DFT results

| formula | system | method | remark | result |
|---|---|---|---|---|
| amorphous In-Ga-Zn oxide (In:Ga:Zn = 2:3:1) | In atom (with a share of the trapped electrons; neighbours O at 2.08, 2.11 and 2.18 Å; nearest metal Ga at 2.71 Å; 1.66 Å from the defect) at an O vacancy (charge 0; the missing O was bonded to 2 In and 1 Ga; nearest metals Ga at 1.5 Å, In at 1.7 Å, In at 2.5 Å, Ga at 2.8 Å and Zn at 3.1 Å) | HSE06 ΔSCF on r2SCAN geometries | not checked against measurements; a learned potential made the glass | In 3d binding energy relative to the average for indium in the defect-free film -0.31 eV |
| aqueous In–P oxidation reaction between H2O2 and the In(OH)2(H2O)–PH2 molecular cluster model of InP | 4 further explicit waters, etchant at 1 mol/L, multistep oxidation | ωB97M-V/SMD//B3LYP-D4 | this method missed its lab check; probably too high, as this functional overestimates saddles with a long O-O bond; includes the metal's uptake of water; the metal may hold too few waters | first-TS Gibbs energy measured from the separated reactants, P-O forms, O-O breaks and 2 H transfers, 25 °C 102.3 kJ mol⁻¹ |